DFT results

monoclinic HfZrO₄ (Pc), Sc_Hf, polar orthorhombic phase, alternating Hf/Zr (001) layers, charge state -1 by DFT-r2SCAN (remark: such values missed their lab check, which had only other elements; the frozen core may make Hf's shifts 10 to 20% too large) → Hf 4f binding-energy shift from the defect-free crystal in the initial-state approximation (average of 2 atoms 3.5 Å from the defect center) -0.19 eV
Cl_O in a-HfO₂ between platinum electrodes with (111) surfaces, interface 1, 2.1 Å from the electrode's outermost plane, site bonded to 2 Hf and 1 Pt, 9.9×10¹³ /cm² by DFT-PBEsol (remark: one site in one model; includes another atom's leaving its site; includes a wider rearrangement of the stack; another form of the defect shifts it differently; only its sign was checked against measurements) → shift of the metal/oxide barrier for electrons (positive toward higher effective work function) -0.39 eV